Calculated properties

Sc4Se3S2 [C2/m] by r²SCAN -> absorption cross section per particle volume (C_abs/V) for a small sphere immersed in water, 400 to 700 nm 5.5 μm²/μm³, absorption cross section per particle volume (C_abs/V) for a small sphere immersed in water, 700 to 1350 nm 24 μm²/μm³
CaLa2GaN [P4/mmm] by r²SCAN+rVV10 -> absorption cross section per particle volume (C_abs/V) for a small sphere immersed in water, 400 to 700 nm 20 μm²/μm³, absorption cross section per particle volume (C_abs/V) for a small sphere immersed in water, 700 to 1350 nm 5.9 μm²/μm³